1. Ge2AlTaO6 (space group Pmm2): DFT-PBEsol calculated E_g (direct) 2.298 eV
2. WC-type VN: DFT-HSE06 formation enthalpy -1.32 eV per atom; vs observed: VN (Fm-3m): formation enthalpy = -217.2 kJ/mol (298 K)
3. Ba2SrAg (space group P4mm): HSEsol+SOC calculated bandgap energy 0.00 eV
4. Ge3Si7 (space group Imm2), +0.5% uniaxial strain along [010]: DFT-PBEsol volume per atom 20.8 Å3/atom
5. Cd5HgTe6 (space group P3m1): TASK hole effective mass (harmonic mean over directions) 0.253 m_0
6. Sr2Ge (space group Fm-3m): PET-OMAD-S (machine-learned potential) (remark: without LO-TO splitting) ω_max(Γ) 120 cm⁻¹
7. Zr6PtCu (space group Pm-3): DFT-PBEsol (remark: doubtful) electron-phonon coupling constant λ 1.352, mean free path l_e of conduction electrons at 300 K 1.363 nm
8. Te2P2Se (space group R-3m): DFT (LDA) (remark: doubtful: the gap is so narrow that the bands may be inverted) hole effective mass (harmonic mean over directions) 0.215 m_0
9. BaTe3 (space group Cmcm): DFT-r2SCAN volume per atom 41.7 Å3/atom
10. ordered HfSn0.5Ge0.5O4 (space group Cmm2): LMBJ electron effective mass 0.56 m_0
11. Hg3As2I2 (space group C2/m): rVV10 (remark: without LO-TO splitting) ω_max(Γ) 210 cm⁻¹
12. CaCu2SiS4 (space group I-42m), [100] axis strained uniaxially by -0.8%: DFT-r2SCAN volume per atom 19.6 Å3/atom
13. ordered NbSe0.5S1.5 (space group P-3m1): rev-vdW-DF2 average DOS within approximately ±0.4 eV of the Fermi level 0.537 states/eV per atom
14. Mg2SiO4 (space group Fd-3m), +2% biaxial strain in the (110) plane: DFT-r2SCAN density 3.465 g/cm3, average nearest-neighbor distance ⟨d_NN⟩ 1.789 Å, minimum first-shell distance around Si 1.672 Å, longest center-to-vertex distance in the Si coordination polyhedron 1.676 Å, lattice strain perpendicular to the (110) planes -1.032 %; vs observed: unstrained Mg2SiO4 (ringwoodite, Fd-3m): density = 3.563 g/cm³
15. Ir2ZnGe (space group Fm-3m), constrained to the Ni2ZnGe lattice: HSEsol calculated bandgap energy 0.00 eV
16. Al4ZrSiO10 (space group Amm2): WC hole effective mass (harmonic mean over directions) 1.322 m_0
17. CaNiF6 (space group R-3), [1-100] axis strained uniaxially by +3%: r2SCAN+rVV10 volume per atom 12.4 Å3/atom
18. GaAlNSb (space group R3m): r2SCAN+SOC formation enthalpy -0.29 eV per atom
19. TlAlMo2O8 (space group P-3m1): LC-ωPBE calculated E_g (direct) 11.25 eV
20. ordered Cs1.5Rb0.5CuP (space group Pm): DFT-PBEsol (remark: doubtful) orientationally averaged electronic relative permittivity ε_r,∞ 7.217, direction-averaged n(0) 2.686
21. Pb2AsI (space group R-3m): r2SCAN+rVV10+SOC volume per atom 32.4 Å3/atom
22. IrNi (space group P4/mmm), constrained to the IrRh lattice: optB86b-vdW (ρλ)_avg over directions 5.250 10⁻¹⁶ Ω m², bulk resistivity × MFP, basal plane 5.003 10⁻¹⁶ Ω m², c-axis resistivity scaling figure of merit (ρ_0λ) 5.823 10⁻¹⁶ Ω m²
23. AuCrO2 (space group R-3m): BEEF-vdW (remark: not the ground state) volume per atom 12.6 Å3/atom
24. Rb2LuGaBr5Cl (space group P1): DFT-HSE06 (remark: doubtful) electron effective mass 0.63 m_0